{"compound": "Ru6ZnSi5", "space_group": "Immm", "system": "(100) surface, ending in Ru6ZnSi5 over Ru6ZnSi5", "method": "r2SCAN", "tensile surface stress τ averaged over in-plane directions [N/m]": 4.2}
{"compound": "zinc-blende InP", "space_group": "F-43m", "system": "Be on In's site next to N on P's site", "method": "HSE06", "defect magnetic moment μ in the q = +2 state [μ_B]": 1, "defect magnetic moment μ in the q = -1 state [μ_B]": 0}
{"compound": "4H-SiC", "system": "defect pair of a substitutional scandium impurity at the silicon site and a carbon self-interstitial (Sc_Si–C_i)", "method": "HSE06", "association energy for Sc_Si′ + C_i•• -> (Sc_Si-C_i)• (energy cost of separating the pair) [eV]": 1.69, "association energy for Sc_Si′ + C_i• -> (Sc_Si-C_i)× (energy cost of separating the pair) [eV]": 1.10, "association energy for Sc_Si′ + C_i× -> (Sc_Si-C_i)′ (energy cost of separating the pair) [eV]": 0.62, "association energy for Sc_Si′ + C_i′ -> (Sc_Si-C_i)′′ (energy cost of separating the pair) [eV]": 0.47}
{"compound": "Zr0.25Ti0.75Si2", "space_group": "Cmcm", "system": "randomly substituted solid solution", "method": "r2SCAN", "V/N [Å³/atom]": 15}
{"compound": "BaW2TeO9", "space_group": "P21", "system": "(001)-oriented surface, outermost layer O, subsurface Te, from the bulk band edges", "method": "HSE06", "ionization energy [eV]": 8.7}
{"compound": "SrCa4P8", "space_group": "C2/m", "system": "substitutional carbon impurity at the phosphorus site (C_P), site 4i at 0.45 0 0.34", "method": "r2SCAN with HSE06 band edges", "ZPL (e⁻ capture at q = 0) [eV]": 1.16, "lattice relaxation energy for electron capture by the 0 charge state [eV]": 0.40, "mean energy of the phonons coupled to electron capture by a center of charge 0 [meV]": 32, "Huang–Rhys factor (lower bound) for electron capture in the 0 charge state": 12.4, "classical barrier for nonradiative electron capture in the 0 charge state [eV]": 0.36, "emission peak energy for radiative electron capture in charge state 0 [eV]": 0.76}
{"compound": "Ba5Si2N6", "space_group": "P212121", "system": "(001)-oriented surface, outermost layer Ba, subsurface BaN", "method": "r2SCAN", "remark": "The ionisation energy lies outside the usual range, so it may be wrong", "vertical relaxation of surface barium (negative towards the centre of the slab) [Å]": -0.01}
{"compound": "cubic Dy2O3", "system": "substitutional nitrogen impurity at the oxygen site (N_O)", "method": "HSE06", "remark": "4f levels left out", "(3+/2+) triple donor level above the valence band [eV]": 1.10, "(3+/2+) triple donor level below the conduction band [eV]": 4.38, "(0/-) acceptor level above the valence band [eV]": 2.38, "(0/-) acceptor level below the conduction band [eV]": 3.11}